DFT results

We ran SOGGA11 on MnTe2 (Cmce) and found that its net magnetic moment is 1.05 μB/atom.
When TaV3O8 (R-3) (on the lattice of TaIr3O8) is calculated with DFT (PBEsol), the net magnetic moment is 0.33 μB/atom.
We ran DFT (PBEsol) on CsK2MnSe4 (I-42m) and found that its net magnetic moment is 0.25 μB/atom.
When Ni5Pd (P4/mmm) is calculated with DFT-LDA, the net magnetic moment is 0.53 μB/atom.
When MgLa2CoCu (P4/mmm) (on the lattice of MgLa2CoAg) is calculated with r2SCAN meta-GGA, the net magnetic moment is 0.00 μB/atom.
When LaMn2In2B (P4/mmm) (on the lattice of LaRu2In2B) is calculated with LAK, the net magnetic moment is 0.91 μB/atom.
When GdGaO3 (Pm-3m) (on the lattice of LaGaO3) is calculated with HSE06 hybrid DFT, the net magnetic moment is 1.40 μB/atom.
When PdNi6Co2In3 (P3m1) is calculated with DFT (PBEsol), the net magnetic moment is 0.25 μB/atom.
When MnRhCoSi (F-43m) (biaxially strained by -1% in the (001) plane) is calculated with WC, the net magnetic moment is 1.25 μB/atom.
We ran HSE06 hybrid DFT on FeCoSi (Pnma) (under 5 GPa) (remark: doubtful: the run may have ended in a false, metastable or unconverged electronic or spin state) and found that its net magnetic moment is 1.19 μB/atom.
When stannite-type CuMn2InSe4 (under uniaxial strain of +1% in the [110] direction) is calculated with TASK, the net magnetic moment is 0.00 μB/atom.
When HfMn2Cu (P4/mmm) is calculated with PBEsol+SOC, the net magnetic moment is 1.16 μB/atom.
When V3FeCo4 (I4/mmm) (under 5 GPa) is calculated with r2SCAN meta-GGA (remark: doubtful), the net magnetic moment is 0.00 μB/atom.
We ran r2SCAN meta-GGA on SrCoNi4 (P-6m2) and found that its net magnetic moment is 0.65 μB/atom.
We ran DFT-LDA on CuCoF4 (Immm) and found that its net magnetic moment is 0.05 μB/atom.
We ran r2SCAN meta-GGA on Ti2CrMo (P4/mmm) (lattice fixed to that of V2CrMo) and found that its net magnetic moment is 0.58 μB/atom.